## Pt2Au3Ag2(100) slab (space group C2/m), 9.5-Å-thick slab
HSE06 hybrid DFT results
theoretical band gap: 0.00 eV

## CaCoSb2(101) slab (space group P4/nmm), 7.8-Å-thick slab
HISS results
theoretical band gap: 0.00 eV

## Cu2HgSiS2Se2(110) slab (space group Fmm2), 11.1-Å-thick slab
HSE06 hybrid DFT results
theoretical band gap: 0.87 eV

## K3H2F (space group Immm), (100) surface, 5.8 Å film
HSE06 hybrid DFT results
theoretical band gap: 3.38 eV

## Ru2Co(11-20) slab (space group P-6m2), 5.3-Å-thick slab
r²SCAN+rVV10 results
remark: doubtful
theoretical band gap: 0.00 eV

## Sr2CdSb2(010) slab (space group Cmc21), 8.8-Å-thick slab
HSE12 results
theoretical band gap: 1.31 eV

## SrNiF4, (010) film, ≈7-Å-thick layer with the outermost F substituted by H, indices in the ordered crystal's lattice basis
vdW-DF-cx results
theoretical band gap: 0.25 eV

## CdZn2Se2Te(11-20) slab (space group P3m1), 6.3-Å-thick slab
HSE06 hybrid DFT results
theoretical band gap: 2.56 eV

## CdHgS2 (space group Pmc21), (010) surface, 7.2 Å film
vdW-DF3-opt2 results
theoretical band gap: 0.95 eV

## Ti3NSe (space group Cmcm)
DFT-LDA results
theoretical band gap: 0.00 eV

## TaPt2S3Se3 (space group Cm)
HISS results
theoretical band gap: 0.00 eV

## DyAl2Si2 (space group P-3m1)
HSE06 hybrid DFT results
remark: not the ground state
theoretical band gap: 0.00 eV

## Ni3Au2CuSn6(10-10) slab (space group P-31m), 18.3-Å-thick slab
HSE06 hybrid DFT results
theoretical band gap: 0.00 eV

## HfTi2C2 (space group R-3m)
HSE06 hybrid DFT results
theoretical band gap: 0.00 eV

## La4SnSe3(100) slab (space group I4/mmm), 6.1-Å-thick slab
HISS results
theoretical band gap: 0.00 eV

## barium hydride nitride (space group P-3m1)
RS-DDH results
theoretical band gap: 2.56 eV

## ordered Sr0.7Ca0.3(001) slab (space group P-1), 10.2-Å-thick slab
HSE06 hybrid DFT results
theoretical band gap: 0.00 eV

## In3Se (space group R-3m)
HSE06 hybrid DFT results
theoretical band gap: 0.00 eV

## Rb3CrH6(110) slab (space group Fm-3m), 9.3-Å-thick slab
GGA-PBEsol results
theoretical band gap: 1.38 eV

## molybdenum triselenide (space group Cmcm)
BEEF-vdW results
theoretical band gap: 0.00 eV

## Cu3Si (space group Pm-3m), (111) surface, 8.3 Å film
HSE03 results
theoretical band gap: 0.00 eV

## AgIn2Te3I (space group Cm)
sX-LDA results
theoretical band gap: 0.99 eV

## Sc6SbSe5(010) slab (space group C2/m), 5.8-Å-thick slab
HSE06 hybrid DFT results
theoretical band gap: 0.00 eV

## Ta3Nb2Au (space group P4/mmm)
HSE06 hybrid DFT results
theoretical band gap: 0.00 eV

## LaPd2SbP(100) slab (space group P4/nmm), 8.9-Å-thick slab
DFT-LDA results
theoretical band gap: 0.00 eV

## SrMgPd2(11-20) slab (space group R-3m), 13.5-Å-thick slab
DFT-LDA results
theoretical band gap: 0.00 eV

## Sc6Sn2O (space group Fm-3m), (111) surface, 5.1 Å film
r2SCAN meta-GGA results
theoretical band gap: 0.00 eV

## La2Ru3RhSi2P2 (space group C2)
SOGGA results
theoretical band gap: 0.00 eV

## PtFe (space group Pmma)
HISS results
theoretical band gap: 0.00 eV
experimental value: PtFe (P4/mmm): band gap = 0 eV (metallic, no gap)

## CuPbF6 (space group R-3)
GGA-PBEsol results
theoretical band gap: 0.00 eV

## Ni7Ge2Si(100) slab (space group I4/mmm), 7.2-Å-thick slab
r²SCAN+rVV10 results
theoretical band gap: 0.00 eV

## RhPtGe2(010) slab (space group Pmn21), 5.5-Å-thick slab
HSE06 hybrid DFT results
theoretical band gap: 0.00 eV